[r2SCAN+rVV10] Ba2Rh2Sb (space group C2/c), 121Sb Mössbauer spectrum: isomer shift against InSb (Sb) = 1.49 mm/s, quadrupole coupling (Sb) = 0.86 mm/s, field gradient Vzz (Sb) = -1.97 ×10²¹ V/m², field gradient's asymmetry (Sb) = 0.60
[r²SCAN] Mg3PdAg2 (space group P-3m1): wavelength (dip in reflectance) = 530 nm, reflectance (dip in reflectance) = 63 %
[r2SCAN+rVV10] AgLa6N3 (space group P2_1/m): nearest neighbours (La–N) = 2.37 Å, nearest neighbours (Ag–La) = 3.13 Å
[r2SCAN+rVV10 shifted to the HSE06 gap] BrIK2 (space group Pmmn): onset of direct absorption at 1 per μm = 5.10 eV, theoretical onset above band gap = 0.13 eV, onset of direct absorption at 10 per μm = 6.18 eV, direct absorption at 589 nm = 0.00 per μm, efficiency of an ideal solar cell 0.5 μm thick by direct absorption = 0.0 %